Simulation summary

Calculations on neutral sulfur on the selenium site (site 2 of 3) in ordered HfTaS2.5Se1.5 (space group P3m1, #156) (36-atom cell) with r²SCAN+D3(BJ) yield a density of states within about 0.4 eV of the Fermi level of 0.334 states/eV per atom.
Calculations on platinum replacing rhodium in Y3RhSi3 (yttrium rhodium silicide) (space group P-1, #2) (1 in 4) with SOGGA11 yield a substitution energy of -0.27 eV.
Calculations on the intermetallic Sr6Pt2Au(11-20) surface (space group P-31m, #162) (11.1 Å film) with DFT-HSE06 yield a work function of 2.61 eV.
Calculations on intermetallic MgZrRh (space group Pnma, #62) with DFT-r2SCAN yield a lattice constant a of 5.609 Å, a lattice constant b of 4.732 Å, a lattice constant c of 8.210 Å, a density of 6.657 g/cm³, a mean distance to the nearest neighbour of 2.667 Å and a shortest distance between two atoms of 2.666 Å.
With DFT-r2SCAN, we obtain for a neutral arsenic monovacancy (site 3 of 3) in ordered In0.2Ga0.8As (space group I-4m2, #119) (30-atom cell) a calculated widest gap near the Fermi level of 0.795 eV and a calculated gap between filled and empty levels of 0.000 eV. Experimentally, In0.2Ga0.8As (alloy, F-43m) has a band gap of 1.13 eV (film, 300 K, direct, epitaxial single crystal on (100) GaAs, n = 1e17 to 1e18 cm-3, electroreflectance).
Calculations on the (110) surface of Mo8Ru (space group I4/mmm) (13.2 Å film) with DFT-HSE06 (remark: doubtful: it includes the strain energy of another functional's geometry) yield a surface energy of 3.33 J/m².
Calculations on neutral hafnium on the gallium site in ordered Hf2In0.5Ga0.5 (space group P4/mcc, #124) (24-atom cell, from the pure elements) with optB88-vdW (remark: doubtful: it includes the strain energy of another functional's geometry) yield a defect formation energy of 2.06 eV.
Calculations on Cu3S3SbTe (space group Cm, #8) with DFT-r2SCAN yield a volume of 21.3 Å³ per atom.
With DFT-PBEsol, we obtain for In2La2O8RbTl3 (space group C2/m, #12) a volume of 17.1 Å³ per atom.
Calculations on a sheet of ScBi2SbSe6 with DFT (LDA) (remark: doubtful) yield an ionization potential of 5.96 eV.
With DFT-HSE06, we obtain for mercury replacing indium in In6GaN7 (indium gallium nitride) (space group R-3, #148) (1 in 12) a substitution energy of 3.52 eV.
With r²SCAN+SOC, we obtain for intermetallic SrZnIn3 (space group Fmm2, #42) a volume of 25.9 Å³ per atom.
With r²SCAN+SOC, we obtain for hafnium replacing tantalum in Ta2V2C3 (tantalum vanadium carbide) (space group P-1, #2) (1 in 10) a density of states within about 0.4 eV of the Fermi level of 0.474 states/eV per atom.
With MVS, we obtain for the AsIn3P2(0 1 0) surface (space group Cc, #9) (18.9 Å film) an electron affinity of 3.90 eV.
Calculations on CaAs (space group P-62m) with SCAN (remark: doubtful: it includes the strain energy of another functional's geometry) yield an energy of formation of -1.24 eV per atom.
Calculations on ordered Sn0.8Ge0.2Se2 (space group C2/m, #12) with rVV10 yield a bulk modulus of 35 GPa.